| formula | case | functional | remark | result |
|---|---|---|---|---|
| a-HfO2/a-In3GaZn2O8 interface with a nearby oxygen vacancy | a-In3GaZn2O8 side, 2.9 Å from interface 1, local coordination 2 Ga + 2 In | HSE06 | one site in one model; one charge is only metastable; the glass itself may hold the carrier; includes a wider rearrangement of the stack; not converged with the cell's size; a charge may be bound only by the small cell; a lower structure may be missing; this method missed its lab check | transition level above valence band of amorphous In3GaZn2O8 (+2/+1) 2.88 eV; transition level below conduction band of amorphous In3GaZn2O8 (+2/+1) -0.62 eV; transition level above valence band of amorphous HfO2 (+2/+1) 3.18 eV; transition level below conduction band of amorphous HfO2 (+2/+1) 2.38 eV |
| a-Al2O3/a-In3GaZn2O8 interface with a nearby oxygen vacancy | interface 2, depth 2.8 Å into a-In3GaZn2O8, CN(Ga) = 1, CN(In) = 1, CN(Zn) = 1 | HISS | one site in one model; a metastable level in HSE06; the glass itself may hold the carrier; includes a wider rearrangement of the stack; not converged with the cell's size; the same calculation in HSE06 missed its lab check | transition level above valence band of amorphous In3GaZn2O8 (+1/0) 2.72 eV |